surface reaction CH2C(CH2)OH_ads → CH2C(CH2)O_ads + H_ads on single-crystal Ir(111) / RPBE//rev-vdW-DF2 / activation barrier from the adsorbed reactant: 0.58 eV
the reaction Rh(acac)3* → Rh(CH3C(O)CHC(CH2)O)(acac)2* + H* on Rh(111) precovered with 3.8 NH per nm², 1.57 nm² cell, acac: acetylacetonate / RPBE//rev-vdW-DF2 (remark: the reactant is unbound in this method, so this means little) / activation barrier from the adsorbed reactant: 0.26 eV
RuAl(100) surface reaction AlH3(N(CH3)3) → AlH3 + N(CH3)3 (Al termination, all species adsorbed) / rev-vdW-DF2 (remark: this method missed its lab check) / activation barrier from the adsorbed reactant: 0.75 eV / energy of the transition state relative to the gas-phase reactant: -1.35 eV
CH3NCCH2* → CH3NC* + CH2* on Si-terminated RhSi(011) (MnP-type, b < a < c) / optB88-vdW//rev-vdW-DF2 (remark: the same calculation in rev-vdW-DF2 missed its lab check) / activation barrier from the adsorbed reactant: 1.27 eV / energy of the transition state relative to the gas-phase reactant: -0.91 eV
surface reaction CH3C(CH2)NH2_ads → CH3C(CH)NH2_ads + H_ads on single-crystal Co(0001) / optB88-vdW//rev-vdW-DF2 (remark: the same calculation in rev-vdW-DF2 missed its lab check) / activation barrier from the adsorbed reactant: 0.45 eV / energy of the transition state relative to the gas-phase reactant: -0.97 eV
surface reaction Mo(HI)(NH)I2(ads) → Mo(NH)I2(ads) + HI(ads) on Mo/N-terminated β-Mo2N(001) / optB88-vdW//rev-vdW-DF2 (remark: the same calculation in rev-vdW-DF2 missed its lab check; a bond is so stretched that an adsorbate may be little more than its pieces; the program warned about an electronic state; the path may not begin at the reactant's pose; only an estimate, as no saddle converged) / activation barrier from the adsorbed reactant: 0.16 eV
TaN(10-11) surface reaction Ta(NH3)I5* → Ta(NH3)I4* + I* (ε phase, N-terminated slab) / RPBE//rev-vdW-DF2 (remark: the top lies below the separated reactants or products) / activation barrier from the adsorbed reactant: -0.01 eV
splitting of chemisorbed Si2Cl6 into adsorbed SiCl2SiCl3 and a chlorine adatom on Si-terminated CoSi2(111) / RPBE//rev-vdW-DF2 (remark: the reactant is unbound in this method, so this means little) / activation barrier from the adsorbed reactant: 1.33 eV
the reaction MoO2Cl2* → MoO2Cl* + Cl* on Si-terminated tetragonal MoSi2(112) precovered with 7.3 O per nm², 1.24 nm² cell / rev-vdW-DF2 (remark: this method missed its lab check on clean surfaces' barriers; the surface itself rearranges; an adsorbed state may be short-lived; it may split as it lands; the layer has a lower arrangement that the search missed; may include a further rebuilding of the surface) / activation barrier from the adsorbed reactant: 0.15 eV
N2* dissociation to 2 N* on Mo(110) / optB88-vdW//rev-vdW-DF2 (remark: the same calculation in rev-vdW-DF2 missed its lab check) / activation barrier from the adsorbed reactant: 0.56 eV / energy of the transition state relative to the gas-phase reactant: -0.94 eV
reaction ring-C6* → chain-C6* on Co/Si-terminated CoSi(100), chain-C6: a chain of bare carbon atoms, ring-C6: a ring of bare carbon atoms / RPBE//rev-vdW-DF2 (remark: the surface itself rearranges; the barrier may be too low, as DFT didn't follow the whole path) / activation barrier from the adsorbed reactant: 0.55 eV
the reaction CH2CH2CH2C* → CHCH2CH2C* + H* on Ru(0001) / r²SCAN+rVV10//rev-vdW-DF2 (remark: the same calculation in rev-vdW-DF2 missed its lab check) / activation barrier from the adsorbed reactant: 0.37 eV
scission of a ring bond in cyclo[CH(O)CHCHCHCH]*, yielding CHCHCHCHCHO*, on Ni(111) / r²SCAN+rVV10//rev-vdW-DF2 (remark: the same calculation in rev-vdW-DF2 missed its lab check) / activation barrier from the adsorbed reactant: 0.51 eV
CHCHCHCHCH* → CHCHCH* + C2H2* on Ni/Si-terminated NiSi(111) / optB88-vdW//rev-vdW-DF2 (remark: the same calculation in rev-vdW-DF2 missed its lab check) / activation barrier from the adsorbed reactant: 0.87 eV
the reaction Ru(dmbd)(CO)3* → Ru(CO)3* + dmbd* on Ru/Si-terminated CsCl-type RuSi(110), dmbd: 2,3-dimethylbutadiene / r²SCAN+rVV10//rev-vdW-DF2 (remark: the same calculation in rev-vdW-DF2 missed its lab check; the path may rise further; only an estimate, as no saddle converged) / activation barrier from the adsorbed reactant: 0.54 eV / energy of the transition state relative to the gas-phase reactant: -0.46 eV
reaction AlH2(dmap)* → AlH2* + dmap* on Al/Ni-terminated NiAl(110), dmap: 1-dimethylamino-2-propoxide / rev-vdW-DF2 (remark: this method missed its lab check; only an estimate, as no saddle converged) / activation barrier from the adsorbed reactant: 1.59 eV / energy of the transition state relative to the gas-phase reactant: -0.59 eV
CH3CH(CH2)NCHCNC(CH2)CH2* → CH3CH(CH2)NCHCNCCH2* + CH2* step on the Ni-terminated (100) facet of δ-Ni2Si, indexed with b < a < c / rev-vdW-DF2 (remark: this method missed its lab check) / activation barrier from the adsorbed reactant: 1.32 eV
the reaction CH3CH2CH2CH3* → CH3CH2CH2CH2* + H* on Al/Ir-terminated IrAl(110) / rev-vdW-DF2 (remark: this method missed its lab check) / activation barrier from the adsorbed reactant: 0.63 eV / energy of the transition state relative to the gas-phase reactant: 0.20 eV
H loss from cyclic CH2CH2CH2CH2CH2CH* to cyclic CH2CH2CH2CH2CHCH* and adsorbed H on Si-terminated Mo3Si(110) / RPBE//rev-vdW-DF2 / activation barrier from the adsorbed reactant: 1.20 eV
reaction (Cp)* → CHCHCHCHCH* on N/Ti-terminated TiN(100) / RPBE//rev-vdW-DF2 / activation barrier from the adsorbed reactant: 2.60 eV
reaction Cu(acac)* → Cu(CH3C(O)CHC(CH2)O)* + H* on Cu(111), acac: acetylacetonate / r²SCAN+rVV10//rev-vdW-DF2 (remark: the same calculation in rev-vdW-DF2 missed its lab check) / activation barrier from the adsorbed reactant: 1.12 eV
the reaction Al(CH3CH(CH2)CH3)F* → Al(CH3CH(CH2)CH3)* + F* on Al/Rh-terminated RhAl(110) / r²SCAN+rVV10//rev-vdW-DF2 (remark: the same calculation in rev-vdW-DF2 missed its lab check) / activation barrier from the adsorbed reactant: 0.85 eV
the reaction Si2H6* → 2 SiH3* on Si-terminated C54-TiSi2(111) precovered with 4.4 CH3CH(CH3)O per nm², 1.36 nm² cell / optB88-vdW//rev-vdW-DF2 (remark: the same calculation in rev-vdW-DF2 missed its lab check on clean surfaces' barriers; the surface itself rearranges; the layer rearranges into a lower form than its reference; an adsorbed state may be short-lived; the layer has a lower arrangement that the search missed; counts from the reactant's rearranged layer; the top may be too high, as its layer is in a higher form than the reactant's; the search may have missed a lower arrangement of the layer; only an estimate, as no saddle converged) / activation barrier from the adsorbed reactant: 1.65 eV
COOH* dissociation to CO2* + H* on Si-terminated IrSi(011) (cell axes ordered b < a < c) / rev-vdW-DF2 (remark: this method missed its lab check) / activation barrier from the adsorbed reactant: 0.65 eV
CHCHC* → CHCC* + H* on the Sc/Si-terminated ScSi(010) surface (lattice constants c < a < b) / rev-vdW-DF2 (remark: this method missed its lab check) / activation barrier from the adsorbed reactant: 1.61 eV
reaction SiCH3* → CH3* + Si* on Si-terminated ZrSi2(021) (axes c < a < b) / rev-vdW-DF2 (remark: this method missed its lab check) / activation barrier from the adsorbed reactant: 1.68 eV